LAK gives Au7Cu (space group Fm-3m, No. 225) (remark: doubtful: it includes the strain energy of another functional's geometry) an enthalpy of formation of 0.06 eV atom⁻¹. DFT (PBEsol) gives RbK2Cu3P2 (space group R-3m, No. 166) a Debye temperature from elastic constants of 234.9 K. r2SCAN+D3(BJ)-ATM predicts that MgP2O6 (space group P-31m, No. 162) has an enthalpy of formation of -2.44 eV atom⁻¹. DFT (PBEsol) gives HgZn3Se3Te (space group P3m1) an elastic stiffness coefficient c44 of 17.01 GPa, a Hill-averaged Poisson ratio of 0.334, a longitudinal wave velocity of the polycrystalline aggregate of 3.624 km/s, a polycrystalline transverse sound velocity of 1.809 km/s and a Debye temperature from elastic constants of 206.2 K.